First-principles data

We ran PBEsol on V2Mo13 in P-1 (remark: without LO-TO splitting) and found that its highest-frequency Γ mode without LO–TO splitting is 280 cm⁻¹.
When ordered GaP0.2As0.4Sb0.4(100) surface in I-4m2 (8.2 Å thick) is calculated with r2SCAN, the ionization potential (IP) is 4.85 eV.
We ran HSEsol+SOC on the Ba-Pd-Cu-Al compound Ba2PdCuAl6 in R-3m and found that its density of states N(E) averaged over approximately E_F ± 0.4 eV is 0.235 states/eV per atom.
When Ta2Se8ICl in P1 is calculated with r2SCAN+D3(BJ), the E_form is -0.59 eV atom⁻¹.
When Si substituting for P in GaBP2 in P-4m2 (1 in 16) is calculated with r2SCAN (remark: doubtful: the moment doesn't fit the electron count, so bands are partly filled on this k-mesh), the computed electronic gap between occupied and empty levels is 0.000 eV.
We ran HSE06 on Hg2GeSiP4 in I-4 and found that its E_form is -0.07 eV atom⁻¹.
When a neutral Li-on-In antisite defect in ordered LiIn0.5Ga0.5Te2 in I-4 (40-atom cell, chemical potentials of the pure elements) is calculated with r2SCAN (remark: doubtful), the formation energy is 1.50 eV.
When the barium copper telluride BaCuTe2 in P4/nmm is calculated with OFR2, the computed E_gap is 0.00 eV.
When the Mn-Au compound MnAu3 in I4/mmm is calculated with LDA, the computed E_gap is 0.00 eV.
We ran optB88-vdW on a neutral S-on-Se antisite (site 1 of 6) in In3Ga5Se6S2 in P3m1 (48-atom cell, from the pure elements) (remark: doubtful: it includes the strain energy of another functional's geometry) and found that its formation energy is -0.48 eV.
When a neutral Ru-on-Pt antisite (site 2 of 5) in RuPt14Pd in P4/mmm (32-atom cell) is calculated with HSE06, the density of states N(E) averaged over approximately E_F ± 0.4 eV is 1.107 states/eV per atom.
When the (001) surface of low-temperature orthorhombic NaCN in Pmmn (9.7 Å film) is calculated with r2SCAN, the ionization potential (IP) is 7.42 eV.
When the (100) facet of La-Zn-In compound La2Zn2In in P4/mbm (10.8 Å thick) is calculated with r2SCAN+SOC, the density of states N(E) averaged over approximately E_F ± 0.2 eV is 0.816 states/eV per atom.
We ran HSE06+D3(BJ) on a free-standing 2D crystal of titanium tin platinum selenide TiSn2Pt2Se10 in C2/m (1-layer-thick film) and found that its electron affinity is 5.21 eV.
When a free-standing 2D crystal of platinum tin vanadium selenide PtSn2V2Se10 in Cm (2 monolayers) is calculated with LDA (remark: not the ground state), the magnetic moment per atom is 0.11 μB/atom.
When the Mg-Hf-Pd compound MgHf2Pd9 in P4/mmm is calculated with r2SCAN, the density of states N(E) averaged over approximately E_F ± 0.4 eV is 0.487 states/eV per atom.
When the (110) surface of FeSi2 in Fm-3m (3.8 Å film) is calculated with TM, the computed E_gap is 0.00 eV. As measured, bulk FeSi2 (β, Cmce) has a band gap of 0.89 eV (direct, optical absorption).
We ran PBEsol+DMFT on a Br atom occupying a Cl lattice site (site 2 of 2) in titanium mercury chloride Ti2HgCl4 in P-1 (sublattice concentration 1/16) and found that its largest long-lived d-shell local moment in the paramagnetic state is 0.228 μ_B and its maximum instantaneous local moment of a d shell is 1.579 μ_B.
When Rb2ZnAsH in P21/m is calculated with r2SCAN, the length of lattice vector a is 7.203 Å, the unit-cell parameter b is 4.204 Å and the unit-cell parameter c is 10.02 Å.
We ran PET-MAD-S 1.6 (machine-learned potential) on a neutral missing Na atom in NaPoSe2 in I41/amd (32-atom cell, chemical potentials of the pure elements) and found that its formation energy is 2.49 eV.
When the (10-11) facet of Ir-Ni compound Ir2Ni3 in R-3m (6.8 Å thick) is calculated with PBEsol, the magnetic moment per atom is 0.29 μB/atom.
We ran SCAN on a Sb atom occupying a Pb lattice site (6-fold site) in shandite-type Rh3Pb2S2 (sublattice concentration 1/8) (remark: doubtful: the average over energy may be far from the value at the Fermi level itself, and can even change the other way) and found that its density of states N(E) averaged over approximately E_F ± 0.4 eV is 0.516 states/eV per atom.
When a Hg atom occupying an Al lattice site in Al2BiSbO8 in Cmmm (sublattice concentration 1/4) is calculated with TASK, the computed widest DOS gap near the Fermi level E_F is 1.499 eV and the computed electronic gap between occupied and empty levels is 0.000 eV.
We ran HSE06 on the scandium carbide Sc4C3 in I-43d and found that its length of lattice vector a is 7.194 Å, its mass per unit volume is 3.850 g cm⁻³, its nearest-neighbor distance averaged over all atoms is 2.245 Å and its average bond length from Sc to its 3 closest atoms is 2.245 Å. As measured, it has a = 7.208 Å (cubic, anti-Th3P4 type, metal-rich side, in equilibrium with Sc2C, diffraction).